Computed values

At the HSE06+D3 level, B2BrI5 [Pm] (pressurized to 8 GPa) shows a wavenumber of the lowest-lying optical phonon at the Brillouin zone centre (negative if imaginary) of 54.02 cm⁻¹. According to r2SCAN+D3(BJ), BTeF [P3m1] has a wavenumber of the lowest-lying optical phonon at the Brillouin zone centre (negative if imaginary) of 188.2 cm⁻¹. At the PET-OMat-S (machine-learned potential) level, Ta3Mn2 [R-3m] shows a wavenumber of the lowest-lying optical phonon at the Brillouin zone centre (negative if imaginary) of 143.4 cm⁻¹. At the r²SCAN level, In2Ga2As3Sb [R3m] shows a wavenumber of the lowest-lying optical phonon at the Brillouin zone centre (negative if imaginary) of 38.02 cm⁻¹. According to SevenNet-l3i5 (machine-learned potential), BaHfPb2O6 [P4mm] (remark: doubtful: it relaxed to a cell whose proportions differ from the given one's by over 8%) has a wavenumber of the lowest-lying optical phonon at the Brillouin zone centre (negative if imaginary) of -64.69 cm⁻¹. At the GGA-PBEsol level, KHBr2 [R-3m] shows a wavenumber of the lowest-lying optical phonon at the Brillouin zone centre (negative if imaginary) of 53.67 cm⁻¹, an ε_∞ (isotropic average) of 2.404, a direction-averaged n(0) of 1.551 and a refractive index difference n_e − n_o of 0.267. At the GGA-PBEsol level, D03 triiron aluminide shows a wavenumber of the lowest-lying optical phonon at the Brillouin zone centre (negative if imaginary) of 215.4 cm⁻¹. At the Tersoff (force field) level, SiGe [Imm2] (-2.4% (001) biaxial strain) shows a wavenumber of the lowest-lying optical phonon at the Brillouin zone centre (negative if imaginary) of 186.6 cm⁻¹. At the GGA-PBEsol level, TiRhAl2 [P-6m2] (cell parameters taken from TiAgAl2) shows a wavenumber of the lowest-lying optical phonon at the Brillouin zone centre (negative if imaginary) of 109.3 cm⁻¹. At the PET-OMat-S (machine-learned potential) level, Cd2Hg2ZnTe5 [Imm2] shows a wavenumber of the lowest-lying optical phonon at the Brillouin zone centre (negative if imaginary) of 22.52 cm⁻¹, an average κ_L at 300 K of 1.351 W m-1 K-1 and an average κ_L at 300 K (isotopically pure) of 1.359 W m-1 K-1. At the GGA-PBEsol level, MgZn2WO6 [R3] shows a wavenumber of the lowest-lying optical phonon at the Brillouin zone centre (negative if imaginary) of 65.40 cm⁻¹. According to r²SCAN, Ga5As2Sb3 [I-4m2] has a wavenumber of the lowest-lying optical phonon at the Brillouin zone centre (negative if imaginary) of 49.45 cm⁻¹, an average κ_L at 300 K of 19.07 W m-1 K-1, a lattice thermal conductivity perpendicular to the c axis at 300 K of 21.50 W m-1 K-1 and an average κ_L at 300 K (isotopically pure) of 19.44 W m-1 K-1. According to r²SCAN, C11b Cr2Al [I4/mmm] (+1.6% biaxial strain in the (110) plane) has a wavenumber of the lowest-lying optical phonon at the Brillouin zone centre (negative if imaginary) of 216.2 cm⁻¹. At the HSE level, CuIr2 [P-3m1] shows a wavenumber of the lowest-lying optical phonon at the Brillouin zone centre (negative if imaginary) of 113.0 cm⁻¹. At the r²SCAN level, vanadium phosphide (VP) [I41md] (cell parameters taken from WP) shows a wavenumber of the lowest-lying optical phonon at the Brillouin zone centre (negative if imaginary) of 203.6 cm⁻¹. According to GGA-PBEsol, Al5N4Sb [R3m] has a wavenumber of the lowest-lying optical phonon at the Brillouin zone centre (negative if imaginary) of 15.86 cm⁻¹.